Formula & Symmetry & Functional & Calculated spin-orbit-corrected G0W0 minimum direct gap [eV] & Calculated G₀W₀+SOC gap difference Eg(direct) − Eg(fundamental) [eV] \\
\hline
BiCl3 & R-3c & G₀W₀@r2SCAN (with r2SCAN's spin-orbit coupling added) & 2.65 & 0.00 \\
Ge2N2Te & Cmc2_1 & G₀W₀@r2SCAN (with r2SCAN's spin-orbit coupling added) & 2.20 & 0.42 \\
B3F5O2 & Cc & G₀W₀@r2SCAN & 13.54 & 0.00 \\
Sb2SiZn & I-42d & G₀W₀@r2SCAN (with r2SCAN's spin-orbit coupling added) & 1.24 & 0.18 \\
CaI3Na & R3c & G₀W₀@r2SCAN (with r2SCAN's spin-orbit coupling added) & 6.02 & 0.00 \\
Ge2SSe & R3m & G₀W₀@r2SCAN (with r2SCAN's spin-orbit coupling added) & 0.69 & 0.11 \\
GeHg2Te4 & P2_12_12_1 & G₀W₀@r2SCAN (with r2SCAN's spin-orbit coupling added) & 0.58 & 0.00 \\
Ba2NbO6Tl & R-3 & G₀W₀@r2SCAN (with r2SCAN's spin-orbit coupling added) & 4.11 & 0.19 \\
SSeZn2 & P-4m2 & G₀W₀@r2SCAN (with r2SCAN's spin-orbit coupling added) & 3.00 & 0.00 \\
B8F12O8Si & P1 & G₀W₀@r2SCAN & 13.26 & 0.00 \\
CsI2K & P4/nmm & G₀W₀@r2SCAN (with r2SCAN's spin-orbit coupling added) & 6.12 & 0.00 \\
BO3Si & R3 & G₀W₀@r2SCAN & 8.53 & 0.08 \\
MgZn2O3 & Imm2 & G₀W₀@r2SCAN (with r2SCAN's spin-orbit coupling added) & 3.83 & 0.00 \\
Ga2GeSe & I-42d & G₀W₀@r2SCAN (with r2SCAN's spin-orbit coupling added) & 1.05 & 0.00 \\
BiKP2Se6 & P2_1 & G₀W₀@r2SCAN (with r2SCAN's spin-orbit coupling added) & 2.35 & 0.08 \\
NOP & Ima2 & G₀W₀@r2SCAN & 8.67 & 0.43 \\